DFT results

We ran r²SCAN on a Ni-on-Ba substitution in rhombohedral BaTiO₃ (space group R3m, no. 160) and found that its Bader charge of the Ni atom in charge state +2 is 1.42 e, its Bader charge of the Ni atom in charge state +1 is 1.32 e and its Bader charge of the Ni atom in charge state -1 is 0.79 e.